Simulation summary

tetragonal intermetallic MoCo₃Ni₄ (#139), (100) slab, thickness t = 5.2 Å by HISS → calculated Eg 0.0 eV
Ca6Ir6AlGa2 (Immm) by GGA-PBEsol → volume 20 Å^3/atom